MoSnTiO₇ [P2₁/c, #14]; G₀W₀@r2SCAN; computed fundamental band gap from G₀W₀: 3.02 eV
Fe3Al4 [C2/m], (001) surface; r2SCAN; vacuum work function: 4.3 eV
Pt₃Te₈ [R3̄, #148], (101̄1) surface; r2SCAN+rVV10; vacuum work function: 4.7 eV
AlCu₃Ho₃Si₂ [P6̄2m, #189]; r2SCAN; bulk elastic modulus: 97 GPa
Pt₃B [P6₃22, #182], (101̄0) surface; RPBE; surface energy σ: 1.2 J m⁻²
InGdBr₆ [C2, #5], (0 0 1) surface; r2SCAN+rVV10; surface energy σ: 0.1 J m⁻²
CsBSe₂ [R3̄c, #167]; HSE06; volume per atom: 36 Å^3/atom
Al₅Ga₄In₃As₁₂ [I4̄, #82]; r2SCAN; clamped-ion permittivity ε∞ computed with the r2SCAN functional: 10.14
TiCs₃S₃ [Cmce, #64]; the study of doping limits (r2SCAN, against HSE06's band edges); p-type pinning energy relative to the VBM: -0.78 eV
TaHfMg₃La₃O₁₂ [Ia3̄, #206]; r2SCAN (remark: with most of the surface rearranged); mean surface energy of the equilibrium morphology: 1.42 J m⁻²; fraction of the Wulff shape covered by the predominant {hkl} family: 48 %; flatness of the Wulff construction: 1; elongation of the Wulff shape: 1; Wulff shape sphericity Ψ: 0.96; 5 nm particle formation energy: -3.318 eV atom⁻¹
barium superoxide [P6₃/mmc, #194]; r2SCAN+rVV10; mean surface energy of the equilibrium morphology: 0.35 J m⁻²; fraction of the Wulff shape covered by the predominant {hkl} family: 40 %; flatness of the Wulff construction: 1.85; elongation of the Wulff shape: 1; Wulff shape sphericity Ψ: 0.88; 5 nm particle formation energy: -1.253 eV atom⁻¹
K2Na2GaVN4 [P21/c]; HSE06; computed minimum vertical gap between the valence and conduction bands: 2.82 eV
Ca2GdTaO6 [P21/c]; r2SCAN (remark: without LO-TO splitting); highest-frequency Γ mode without LO–TO splitting: 780 cm-1
Ir₃Co [Pm3̄m, #221]; r2SCAN; volume per atom: 14 Å^3/atom
Sn₄CoV [P4/nbm, #125]; r2SCAN; ρ: 8.15 g/cm^3; energy above the lowest-energy combination of other phases: 98 meV atom⁻¹; E_coh: 3.69 eV atom⁻¹; D(EF): 0.39 per eV per atom
MoWO₆ [P2₁/m, #11], (0 0 1) surface; HSE06, as a correction to r2SCAN+rVV10; IP_HSE06: 9.47 eV; HSE06 electron affinity of the most stable surface: 6.77 eV